First-principles data

hydroxylated α-cristobalite SiO2(101) (single silanols, 4.9 OH/nm²), band of the O-H stretch of hydrogen-bonded OH bonded to Si (the lower in wavenumber of 2 such; one mode per cell) at the reacting site before the step In-O-H* + HfCl4 → In-O-HfCl3* + HCl (earlier: InMe3 binds at O-H and loses Me as CH4, then H2O replaces the grafted group's Me with OH, releasing CH4 (twice)), 1.6 nm² supercell
functional: r²SCAN+rVV10
remark: such values missed their lab check in r2SCAN+rVV10
harmonic wavenumber: 3330 cm-1
harmonic wavenumber with D in place of H: 2432 cm-1

oxygen vacancy near the interface of (0001)-oriented Al0.25Ga0.75N with Al2O3, 4.8 Å into the amorphous Al2O3 from interface 1, the Ga face, (0001), of Al0.25Ga0.75N against Al2O3, total charge +2, reaction: H in the O vacancy + H on a nearby anion → the vacancy + H2
functional: HISS + transition-state theory with a kT/h prefactor
remark: one path at one site in one model; not checked against measurements
log10 of the zero-point-corrected forward rate per second (at 125 °C): -2.4
log10 of the zero-point-corrected forward rate per second (at 400 °C): 4.1
log10 of the zero-point-corrected reverse rate per second (at 125 °C): 7.9
log10 of the zero-point-corrected reverse rate per second (at 400 °C): 10.2

reaction Cu(hfac)2(g) + chd(g) → Cu(s) + 2 Hhfac(g) + C6H6(g), Hhfac: hexafluoroacetylacetone (enol), chd: 1,3-cyclohexadiene, hfac: hexafluoroacetylacetonate
functional: ωB97M-V with measured sublimation enthalpies
remark: this method missed its lab check
reaction enthalpy at 298 K: -0.91 eV

bare α-Al2O3(0001), Cl atom (in Cl3Si; bonded to Si, and to Al of the surface; one of 2 alike) of the adsorbed product of the step SiCl3* → SiCl2* + Cl* (earlier: Si2Cl6 dissociates at its bond to SiCl3; SiCl3 = trichlorosilyl), coverage 0.73 per nm²
functional: r²SCAN ΔSCF on r²SCAN+rVV10 geometries
remark: its lab check passed, but had no case like this; the product may have lower forms
core-level Cl 2p3/2 binding energy (from the vacuum level of the adsorbate-free surface, calibrated to one measured line): 204.37 eV

adsorbate-free rutile-type SnO2(110), ligand transfer O* + NbF5 → O-NbF4* + F*, which hands F to a top Sn atom (originally bonded to 5 O), surface unit cell of 1.29 nm²
functional: r²SCAN+rVV10
remark: sensitive to the slab's thickness; the saddle may be that of another motion
zero-point correction to the activation barrier (from the adsorbed state): -0.01 eV
zero-point correction to the transition-state energy (relative to the separated reactants): 0.04 eV

the reaction Rh(acac)3* → Rh(acac)2* + acac* on Rh(211) precovered with 5.6 NH per nm², 1.78 nm² cell, acac: acetylacetonate
functional: optB88-vdW//rev-vdW-DF2
remark: the same calculation in rev-vdW-DF2 missed its lab check on clean surfaces' barriers; DFT didn't follow the whole path
activation barrier from the adsorbed reactant: 1.28 eV

amorphous oxide of In and Ga in the atomic ratio 1:2, Ga atom (bonded to 6 O; to 5 O without the defect; 2.91 Å from the defect) at interstitial H (charge -1; as a hydroxyl; nearest metals In at 2.5 Å, In at 2.5 Å, In at 2.5 Å, Ga at 2.9 Å and Ga at 3.1 Å)
functional: LAK on r²SCAN geometries
remark: such values missed their lab check; a learned potential made the glass; metals trap two of the electrons, and in HSE06 such forms are almost never as stable as charge +1; includes a lasting rearrangement of the glass; the sign means little, as η is near 1
quadrupole coupling C_Q of ⁷¹Ga: -12.6 MHz

gas-phase dissociative ionization e⁻ + Nb(NMe2)2 → Nb(NMe2) + NMe2⁺ (rearranged) + 2 e⁻
functional: ωB97M-V//ωB97X-D3(BJ)
remark: not checked against measurements
thermochemical threshold energy at 0 K: 9.29 eV

gas-phase dissociative electron attachment e⁻ + SbCl2(NEt2) → SbCl2⁻ + NEt2
functional: PBE0-D3(BJ)//ωB97X-D3(BJ)
remark: not checked against measurements; a ground state's spin is unsure
thermochemical threshold energy at 0 K: 0.49 eV

cubic scandia (Ia-3), H interstitial defect neighboring Al incorporated on the Sc sublattice, most stable configuration of each charge state
functional: r²SCAN
remark: not checked against measurements
lowest principal value of the elastic dipole (positive if it expands the crystal) (charge +1, Fermi level at the valence band top): -8.8 eV
middle principal value of the elastic dipole (positive if it expands the crystal) (charge +1, Fermi level at the valence band top): -6.8 eV
highest principal value of the elastic dipole (positive if it expands the crystal) (charge +1, Fermi level at the valence band top): -3.8 eV

La-doped monoclinic HfO2 (P21/c) with La on 12.5% of cation sites and charge-compensating vacancies on 3.12% of O sites, -2% biaxial strain relative to the polar phase's (001) plane, lowest-energy orientation for this phase, one Hf28La4O62 SQS cell
functional: r²SCAN+rVV10
remark: not checked against measurements; the polar phase is strongly distorted
energy relative to the polar Pca21 film: 14.4 meV per formula unit

SiH3SiH2SiH2 adsorbed on Si-terminated PtSi(011) (axes b < a < c) precovered with 15.8 Si per nm², 1.58 nm² cell
functional: rev-vdW-DF2
remark: this method missed its lab check on clean surfaces; the surface itself rearranges; the layer rearranges into a lower form than its reference; the search may have missed a lower arrangement of the layer
formation energy (against SiH4(g) and H2(g)): -1.12 eV
change in adsorption energy from the clean surface (positive if weaker): -0.07 eV

molybdenum disilicide (MoSi2) (I4/mmm), vanadium incorporated on the Si sublattice, Δμi ≤ 0 and vacancy E_f ≥ 0 as the only bounds on the rich limits, no limits from other compounds
functional: optB86b-vdW on r²SCAN geometries
remark: not checked against measurements; may not be converged with the cell's size
solution energy (Mo-rich, V from bulk V): 1.13 eV
solution energy (Si-rich, V from bulk V): 1.82 eV

HZO (HfZrO4) (Pc), Ag incorporated on the Hf sublattice, total magnetization (μB): 2 for q = +1, 1 for q = 0, metastable minimum for q = 0
functional: HISS
remark: the same atoms are lower as another defect; such values missed their lab check
emission width at 0 K (electron capture at charge +1): 0.56 eV

amorphous In-Ga-Zn oxide (In:Ga:Zn = 1:3:2), O atom (neighbours Ga at 1.81 Å (which has 4 O), Ga at 1.86 Å (4 O), Zn at 1.97 Å (4 O)), defect-free, quenched sample 6, 1 eV broadening, energy scale calibrated to ZnO's measured peak
functional: r²SCAN with a full core hole
remark: such values missed their lab check; a learned potential made the glass
onset of the O K-edge absorption (where the cross-section reaches 0.25 Mb): 532.62 eV
centroid of the O K-edge absorption (over 528 to 548 eV): 538.66 eV
peak energy of the O K-edge absorption (1st of 2 peaks): 535.3 eV
peak energy of the O K-edge absorption (2nd of 2 peaks): 537.0 eV

H2* → 2 H* on C6H6-precovered Mo(321) (1.8 C6H6/nm²), 1.67 nm² surface supercell
functional: r²SCAN+rVV10//rev-vdW-DF2
remark: the same calculation in rev-vdW-DF2 missed its lab check on clean surfaces' barriers; it may split as it lands
activation barrier from the adsorbed reactant: 0.00 eV

amorphous SiO2 on an amorphous InGaZnO4 substrate (structural model 2), O atom (bonded to 1 Ga at 1.82 Å, 1 Zn at 1.98 Å and 1 In at 2.05 Å; 2.1 Å from the defect's centre; 1.8 Å into the amorphous InGaZnO4 from the interface) at a Ga vacancy with added H (charge -2; 1.1 Å into the amorphous InGaZnO4 from the interface) in a stack
functional: PBEsol ΔSCF on HSE06 geometries
remark: atoms' shifts narrowly missed their lab check; one small model of the interface; includes a wider rearrangement of the stack; atoms move off their sites
core-level O 1s binding-energy shift (relative to the mean line inside the amorphous InGaZnO4 without the defect): -0.99 eV
initial-state part of the O 1s shift (relative to the mean line inside the amorphous InGaZnO4 without the defect): -1.20 eV
final-state (screening) part of the O 1s shift (relative to the mean line inside the amorphous InGaZnO4 without the defect): 0.21 eV

splitting of CH3CH(CH3)NCC* into CH3CH(CH3)N* + C2* on the mixed cobalt/silicon-terminated CoSi2(110) surface
functional: harmonic transition-state theory on rev-vdW-DF2
remark: this method missed its lab check on barriers
log10 of the forward rate constant in s⁻¹ (200 °C): 7.5
log10 of the forward rate constant in s⁻¹ (300 °C): 8.5
log10 of the forward rate constant in s⁻¹ (400 °C): 9.3
log10 of the backward rate constant in s⁻¹ (300 °C, per site at unit coverages): 4.4

reaction H2* → 2 H* on Ni-terminated δ-Ni2Si(100) (axes b < a < c) precovered with 5.7 SiCl per nm², 1.05 nm² surface supercell
functional: r²SCAN+rVV10//rev-vdW-DF2
remark: the same calculation in rev-vdW-DF2 missed its lab check on clean surfaces' barriers
activation barrier from the adsorbed reactant: 0.14 eV
reverse activation barrier from the separately adsorbed products: 0.35 eV
energy of the transition state relative to the gas-phase reactant: -0.28 eV
energy of the transition state less that on the clean surface, both relative to the gas: 0.03 eV

amorphous Ga-Zn oxide (Ga:Zn = 2:1), Ga atom (bonded to 4 O; 2.13 Å from the defect) at an O vacancy holding one H (charge +1; as H on metal; the missing O was bonded to 2 Ga and 1 Zn; nearest metals Ga at 1.6 Å, Zn at 1.9 Å, Ga at 2.1 Å, Zn at 3.4 Å and Zn at 3.7 Å)
functional: HSE06 on r²SCAN geometries
remark: such values missed their lab check; a learned potential made the glass
quadrupole coupling C_Q of ⁷¹Ga: 21.2 MHz

C-type yttria, H interstitial defect neighboring Ge incorporated on the Y sublattice, charge +2, on the Y site with 6 O at 2.25 to 2.33 Å, atom: Ge with 4 O at 1.80 to 1.83 Å, part of the defect
functional: PBEsol ΔSCF on r²SCAN geometries
remark: such values missed their lab check
core-level Ge 2p binding-energy shift (relative to Ge on Y's site at charge +1): 0.27 eV

amorphous-phase GeSe2, reaction Se-Se + CH3OH → Se-OCH3 + H-Se of one molecule with one Se-Se bond, mean value for 3 representative bonds
functional: rev-vdW-DF2 on r²SCAN+rVV10 geometries
remark: barely checked against measurements; a learned potential made the glass; probably about 0.2 eV too low, to judge by coupled cluster on molecules; at some sites it includes a lasting rearrangement of the glass
transition-state energy (relative to the free gas and the empty glass): 1.74 eV

CdSe:In (wurtzite, P6₃mc) with In replacing 1.39% of the Cd atoms (2.4×10²⁰ cm⁻³), ordered doping with neutral centers, lattice parameters constrained to undoped r2SCAN+rVV10 values, excluding spin-orbit coupling
functional: TASK on r²SCAN geometries
remark: not checked against measurements
shift of the valence band edge on doping (aligned at the host's cores): -0.019 eV
spectral weight kept by the valence band edge: 99 %
share of the valence band edge on In: 0.0 %
shift of the conduction band edge on doping (aligned at the host's cores): -0.083 eV
spectral weight kept by the conduction band edge: 96 %
share of the conduction band edge on In: 3.8 %

β-silicon nitride, Hf incorporated on the Si sublattice neighboring Ge incorporated on the Si sublattice, total magnetization (μB): 1 for q = -1, 0 for q = -2, metastable minimum for q = -2
functional: r²SCAN
remark: one charge is never the lowest (negative U); such values missed their lab check
relaxation energy (charge -1, from the geometry of charge -2): 1.54 eV
Huang Rhys factor (charge -1, from the geometry of charge -2): 30
effective phonon energy (charge -1, along the -1/-2 configuration coordinate): 47 meV
relaxation energy (charge -2, from the geometry of charge -1): 1.12 eV
Huang Rhys factor (charge -2, from the geometry of charge -1): 20
effective phonon energy (charge -2, along the -1/-2 configuration coordinate): 50 meV